First-principles data

r2SCAN shifted to the HSE06 gap gives monoclinic IrSeSi (P2$_1$/c, monoclinic) a computed onset above band gap of 0.13 eV, an onset of direct absorption at 10 per μm of 2.11 eV, a direct absorption at 589 nm of 10 per μm and an efficiency of an ideal solar cell 0.5 μm thick by direct absorption of 25.3 %.